First-principles data

ωB97X-D3(BJ) gives the gas-phase oxidative addition Pt(CH3)2(cod) + HF → PtH(CH3)2(cod)F (cod: 1,5-cyclooctadiene) (remark: the path may end in a higher isomer of the product) a separation in the product of the fluorine and hydrogen atoms whose bond was cleaved of 3.61 Å, a Mayer bond order of the broken F-H bond in the product of 0.07, a Pt-F distance in the product (new bond) of 2.07 Å, a Mayer bond order (MBO) of the newly formed Pt–F bond in the product of 0.54, a Pt-H distance in the product (new bond) of 1.55 Å and a Mayer bond order (MBO) of the newly formed Pt–H bond in the product of 0.86.
ωB97X-D3(BJ) predicts that the reactant complex of the gas-phase oxidative addition Rh(C2H4)2(acac) + HF → RhH(C2H4)2(acac)F (singlet; acac: acetylacetonate) has a length of the F–H bond that is cleaved in the reaction of 0.96 Å, a F-H MBO (bond broken on reaction) of 0.89, a d(Rh–F) for the bond formed by the reaction of 3.99 Å, a Rh-F Mayer bond order (bond formed by the reaction) of 0.00, a d(Rh–H) for the bond formed by the reaction of 3.16 Å and a Rh-H Mayer bond order (bond formed by the reaction) of 0.00.